DFT-HSE06 run on zincblende Si0.5Ge0.5, Tc_Si center, an ordered alloy, charge 0, spin 1/2, about D2d symmetry, nucleus: Ge with 4 Si at 2.40 to 2.41 Å, 6.06 Å from the atom with the most spin, mean of 8 alike (remark: the isotropic part lacks core polarization) finished: isotropic ⁷³Ge hyperfine coupling a = 0.45 MHz, axial ⁷³Ge hyperfine coupling b (A∥ = a + 2b) = 0.15 MHz
r2SCAN on HSE06 geometries run on germanium, Bi_Ge–S_Ge complex, at the measured lattice, charge 0, spin 1/2, about Cs symmetry, nucleus: Ge with 3 Ge at 2.44 to 2.47 Å and 1 S at 2.67 Å, with the most spin (remark: this charge is never the stable one; sensitive to the k-mesh; the isotropic part lacks core polarization) finished: isotropic ⁷³Ge hyperfine coupling a = -213 MHz, axial ⁷³Ge hyperfine coupling b (A∥ = a + 2b) = -15.1 MHz
PBEsol on HSE06 geometries run on rutile germania (P42/mnm), Mn_Ge center, charge -1, spin 2, about D2h symmetry, nucleus: Ge with 6 O at 1.87 to 1.93 Å, 3.41 Å from the atom with the most spin, mean of 4 alike (remark: the isotropic part lacks core polarization) finished: isotropic ⁷³Ge hyperfine coupling a = -1.32 MHz, axial ⁷³Ge hyperfine coupling b (A∥ = a + 2b) = -0.09 MHz
DFT-HSE06 run on cubic yttria (Ia-3), Ge_Y–Hf_Y complex, charge -1, spin 1/2, on the Y site with 6 O at a mean 2.28 Å and the Y site with 6 O at a mean 2.28 Å, about C1 symmetry, nucleus: Ge with 2 O at 1.91 to 1.95 Å, part of the defect and with the most spin (remark: the isotropic part lacks core polarization) finished: isotropic ⁷³Ge hyperfine coupling a = -51.9 MHz, axial ⁷³Ge hyperfine coupling b (A∥ = a + 2b) = -29.1 MHz
DFT-HSE06 run on hexagonal lanthana, Ge_La center, charge -2, spin 1/2, about C1 symmetry, nucleus: Ge with 2 O at 1.94 to 1.98 Å and 1 La at 3.25 Å, part of the defect and with the most spin (remark: this charge is never the stable one; the isotropic part lacks core polarization) finished: isotropic ⁷³Ge hyperfine coupling a = 46.4 MHz, axial ⁷³Ge hyperfine coupling b (A∥ = a + 2b) = -26.4 MHz
PBEsol on HSE06 geometries run on 4H-silicon carbide, F_C–Ge_Si complex, 4H polytype, charge 0, spin 1/2, on the hexagonal site of Si and the quasi-cubic site of C, about C1 symmetry, nucleus: Ge with 3 C at 1.95 to 2.06 Å, part of the defect, 3.53 Å from the atom with the most spin (remark: rough, as it's sensitive to the k-mesh; the isotropic part lacks core polarization) finished: isotropic ⁷³Ge hyperfine coupling a = -6.79 MHz, axial ⁷³Ge hyperfine coupling b (A∥ = a + 2b) = -0.42 MHz
DFT-HSE06 run on gallium nitride, Ge_Ga–V_N complex, charge +1, spin 1/2, about C3v symmetry, nucleus: Ge with 3 N at 1.92 Å, part of the defect and with the most spin (remark: the isotropic part lacks core polarization) finished: isotropic ⁷³Ge hyperfine coupling a = -429 MHz, axial ⁷³Ge hyperfine coupling b (A∥ = a + 2b) = -13.7 MHz